formula & space group & system & experimental value & functional & result \\
\hline
potassium hexafluoroaluminate (K$_3$AlF$_6$) & Fm-3m, #225 & - & - & DFT (r2SCAN) & density 2.75 g/cm³; energy above competing phases 18 meV/atom; cohesive energy 4.56 eV/atom \\
Y4Sc5Zr2Rh9B16 & P6/mmm & - & - & DFT-PBEsol & calculated band gap 0.0 eV \\
CuCr$_2$S$_3$Br & R-3m, #166 & - & - & r2SCAN+rVV10 & bulk modulus 84 GPa \\
C2NF3 & R3m & - & - & HSE06+D3 & calculated least direct gap 9.13 eV; density 1.70 g/cm³; energy above competing phases 359 meV/atom \\
Sr$_2$Cu$_2$O$_5$ & Pbam, #55 & - & - & DFT (r2SCAN) & formation energy -1.8 eV/atom \\
TiZnSn$_6$ & P3, #143 & - & - & DFT (r2SCAN) & formation energy 0.0 eV/atom \\
CaNiO$_2$ & C2/c, #15 & - & - & r2SCAN+U & magnetic moment 0.0 μB/atom \\
gadolinium oxyorthosilicate (Gd$_2$SiO$_5$) & P2$_1$/c, #14 & - & - & DFT (r2SCAN) & shear modulus 58 GPa; Young's modulus 152 GPa \\
LaFe$_4$Al$_8$ & P1, #1 & - & - & DFT (r2SCAN) & bulk modulus 106 GPa \\
V5CrGa3N3 & C2/m & - & - & DFT (r2SCAN) & magnetic moment 0.0 μB/atom \\
CsTi$_2$BiTe & I4mm, #107 & - & - & DFT (r2SCAN) & largest atomic moment 1.51 μB; magnetisation 0.00 T; size of the spin polarisation at Fermi level 0.00 %; lead of parallel spins over the best other order -9 meV per magnetic atom \\
TiTcO$_4$ & C2/m, #12 & - & - & r2SCAN+U & calculated band gap 0.7 eV \\
BiSc$_3$O$_6$ & R-3, #148 & nonmagnetic calculation & - & r2SCAN+rVV10 & calculated band gap 3.5 eV \\
Cu$_3$Be & Fm-3m, #225 & - & - & DFT (r2SCAN) & bulk modulus 161 GPa \\
Lu$_2$Zn$_2$O$_5$ & Pnnm, #58 & - & - & DFT (r2SCAN) & formation energy -2.8 eV/atom \\
Cu$_5$SeS$_4$ & R-3m, #166 & - & - & r2SCAN+rVV10 & magnetic moment 0.0 μB/atom \\
Hf$_6$Ge & Cm, #8 & nonmagnetic calculation & - & DFT (r2SCAN) & formation energy -0.2 eV/atom \\
Mg$_4$VO$_5$ & I4/m, #87 & - & - & r2SCAN+U & bulk modulus 171 GPa \\
CoSc$_2$VN$_4$ & P-1, #2 & - & - & hybrid DFT (HSE06) & volume 10 Å³/atom \\
Zn$_3$MoO$_6$ & Pnma, #62 & - & - & DFT (r2SCAN) & magnetic moment 0.0 μB/atom \\
Mg$_2$MoO$_5$ & P-1, #2 & - & - & r2SCAN+U & density 4.36 g/cm³ \\
AgAuF$_5$ & C2, #5 & - & - & r2SCAN+rVV10 & calculated band gap 1.0 eV \\
Ti$_2$GaN MAX phase & - & - & bulk modulus 189 GPa (anvil cell compression) & DFT (r2SCAN) & bulk modulus 172 GPa \\
BiP$_2$O$_6$F & P2$_1$/c, #14 & - & - & r2SCAN+rVV10 & calculated least direct gap 5.51 eV \\